Computed values

Formula; Symmetry; Method; Remark; ΔH_mix relative to MgCdZn2S4 (P-42m) and MgCdZn2Te4 (P-42m) [meV atom⁻¹]
MgCdZn2Te2S2; P2; HISS; doubtful: it includes the strain energy of another functional's geometry; 57.05